Simulation summary

AsTe [Fm-3m], +0.8% uniaxial strain along [111]
functional: CHGNet 0.3.0 (machine-learned potential)
average volume per atom: 26.1 Å^3/atom